Simulation summary

cubic TiH2, Sn substituting for Ti (SnTi), substituted fraction x = 1/16 | revTPSS (remark: doubtful: it includes the strain energy of another functional's geometry) | substitutional energy: 4.95 eV